DFT results

formula  system  theory  remark  result
amorphous SiO2 with 4.1 OH per nm²  reaction Mo(C6H6)2 → Mo(C6H6)* + C6H6, 1.45 nm² cell  HSE06-D3(BJ)//r²SCAN+rVV10  r2SCAN+rVV10 missed its lab check on barriers; a lower path may exist; a structure isn't fully relaxed; one patch of a glass that a learned potential made; the products lie above the transition state; the slab has a lower form  ΔE‡ relative to the separated reactants 0.67 eV
clean Ru(0001)  reaction Ru(tmm)(CO)3 → Ru(tmm)(CO)2* + CO* (Ru(tmm)(CO)3 = tricarbonyl(trimethylenemethane)ruthenium) at a full inhibitor layer of aniline (bound by aniline → C6H6N* + ½ H2; 1.9 per nm²), less one molecule per cell,, 1.57 nm² cell  r²SCAN+rVV10  not checked against measurements  ΔE‡ relative to the separated reactants -3.94 eV; ΔE‡ (from the adsorbed state) 0.07 eV; inhibitor-induced shift in transition-state energy (inhibited minus uninhibited surface, each at its best site) 0.00 eV; adsorbed-product state energy with respect to the isolated reactants -4.14 eV
bare TiN(100) slab  reaction Ru(tmm)(CO)3 → Ru(tmm)(CO)2* + CO* (Ru(tmm)(CO)3 = tricarbonyl(trimethylenemethane)ruthenium) at a full inhibitor layer of aniline (bound by aniline → C6H6N* + ½ H2; 4.5 per nm²), less one molecule per cell,, 1.78 nm² cell  rev-vdW-DF2//r²SCAN+rVV10  not checked against measurements; from a constrained structure, not a true saddle  ΔE‡ relative to the separated reactants 0.63 eV; ΔE‡ (from the adsorbed state) 0.78 eV; inhibitor-induced shift in transition-state energy (inhibited minus uninhibited surface, each at its best site) 0.93 eV
clean Cu(111)  reaction [C6H13S]* + Ru(tmm)(CO)3 → [C6H13S]Ru(tmm)(CO)2* + CO (Ru(tmm)(CO)3 = tricarbonyl(trimethylenemethane)ruthenium) at a full inhibitor layer of hexanethiol (bound by HexSH → C6H13S* + ½ H2; 6.1 per nm²), 1.48 nm² cell  rev-vdW-DF2//r²SCAN+rVV10  not checked against measurements; a structure isn't fully relaxed; from a constrained structure, not a true saddle; its electronic state is in doubt  ΔE‡ relative to the separated reactants 9.40 eV; ΔE‡ (from the adsorbed state) 9.62 eV
clean Mo(110)  reaction [C5H4N]* + Ru(tmm)(CO)3 → [C5H4N]Ru(tmm)(CO)2* + CO (Ru(tmm)(CO)3 = tricarbonyl(trimethylenemethane)ruthenium) at a full inhibitor layer of pyridine (bound by pyridine → C5H4N* + ½ H2; 4.6 per nm²), 1.54 nm² cell  r²SCAN+rVV10  not checked against measurements; from a constrained structure, not a true saddle  ΔE‡ relative to the separated reactants 4.13 eV; ΔE‡ (from the adsorbed state) 4.63 eV
NH2/NH-terminated amorphous Si3N4 (4.3 NH2/nm², 4.3 NH/nm²)  reaction N-H* + Hf(MeCp)2Me(OMe) → N-Hf(MeCp)2Me* + MeOH (Hf(MeCp)2Me(OMe) = methoxo(methyl)bis(methylcyclopentadienyl)hafnium) at a full inhibitor layer of acetic acid (bound by AcOH + NH2* → C2H3O2* + NH3; 4.3 per nm²), 1.16 nm² cell  rev-vdW-DF2//r²SCAN+rVV10  not checked against measurements; a spectator ligand has slipped on or left its metal; its edge-sharing tetrahedra may be unusually reactive; one patch of a glass that a learned potential made; the slab has a lower form  ΔE‡ relative to the separated reactants 1.77 eV; ΔE‡ (from the adsorbed state) 2.51 eV; inhibitor-induced shift in transition-state energy (inhibited minus uninhibited surface, each at its best site) 1.70 eV; adsorbed-product state energy with respect to the isolated reactants 1.41 eV; overall energy change of reaction from isolated reactants to isolated products 2.12 eV
a-Al2O3 (7.2 OH/nm²)  reaction Mo(MeCp)(CO)2(NO) → Mo(MeCp)(CO)(NO)* + CO (Mo(MeCp)(CO)2(NO) = dicarbonyl(methylcyclopentadienyl)(nitrosyl)molybdenum) at a full inhibitor layer of aniline (bound by aniline + OH* → C6H6N* + H2O; 4.5 per nm²), less one molecule per cell,, 1.11 nm² cell  ωB97M-V//r²SCAN+rVV10  not checked against measurements; a higher saddle may lie on the way; from a constrained structure, not a true saddle; one patch of a glass that a learned potential made; the constraint may raise the top; the slab has a lower form; the true top may be higher  ΔE‡ relative to the separated reactants 2.36 eV; ΔE‡ (from the adsorbed state) 3.07 eV; inhibitor-induced shift in transition-state energy (inhibited minus uninhibited surface, each at its best site) 2.55 eV
a-HfO2 (6.7 OH/nm²)  reaction O-H* + Hf(NMe2)4 → O-Hf(NMe2)3* + HNMe2 (Hf(NMe2)4 = tetrakis(dimethylamido)hafnium) at a full inhibitor layer of ethanethiol (bound by EtSH + OH* → C2H5S* + H2O; 3.3 per nm²), 1.19 nm² cell  HSE06-D3(BJ)//r²SCAN+rVV10  not checked against measurements; from a constrained structure, not a true saddle; one patch of a glass that a learned potential made  ΔE‡ relative to the separated reactants 0.10 eV; ΔE‡ (from the adsorbed state) 1.03 eV; inhibitor-induced shift in transition-state energy (inhibited minus uninhibited surface, each at its best site) 2.15 eV
amorphous MoO3 with an OH density of 4.1 nm⁻², as a model of native Mo oxide  reaction [C4H9S]* + MoO2Cl2 → Cl* + [C4H9S]MoO2Cl at a full inhibitor layer of butanethiol (bound by BuSH + OH* → C4H9S* + H2O; 4.1 per nm²), less one molecule per cell,, 1.46 nm² cell  HSE06-D3(BJ)//r²SCAN+rVV10  not checked against measurements; from a constrained structure, not a true saddle; one patch of a glass that a learned potential made  ΔE‡ relative to the separated reactants 0.37 eV; ΔE‡ (from the adsorbed state) 1.41 eV
clean W(110)  reaction Hf(NEtMe)4 → C12H31HfN4* + H* (by C-H scission; Hf(NEtMe)4 = tetrakis(ethylmethylamido)hafnium) at a full inhibitor layer of pyridine (bound by pyridine → C5H4N* + ½ H2; 4.7 per nm²), less one molecule per cell,, 1.48 nm² cell  rev-vdW-DF2//r²SCAN+rVV10  not checked against measurements; the inhibitors move aside, over an unknown barrier  ΔE‡ relative to the separated reactants 0.76 eV; ΔE‡ (from the adsorbed state) 1.69 eV; inhibitor-induced shift in transition-state energy (inhibited minus uninhibited surface, each at its best site) 3.58 eV; adsorbed-product state energy with respect to the isolated reactants -0.21 eV
Cu2O(100) with 5.6 bridging OH per nm² (a model of copper's native oxide)  reaction RuO4 → RuO3* + O*, 1.43 nm² cell  HSE06-D3(BJ)//r²SCAN+rVV10  r2SCAN+rVV10 missed its lab check on barriers; a lower path may exist; a spin crossing wasn't calculated; a structure isn't fully relaxed; its electronic state is in doubt  ΔE‡ relative to the separated reactants -0.64 eV
hydroxylated wurtzite ZnO(0001), with 5.6 bridging OH per nm²  reaction Hf(NMe2)4 → Hf(NMe2)3* + NMe2* (with further changes of bonds; Hf(NMe2)4 = tetrakis(dimethylamido)hafnium), 1.08 nm² cell  optB88-vdW//r²SCAN+rVV10  r2SCAN+rVV10 missed its lab check on barriers; crowded by its periodic images; the polar slab has an unscreened field; the saddle may be that of another motion  ΔE‡ relative to the separated reactants -2.89 eV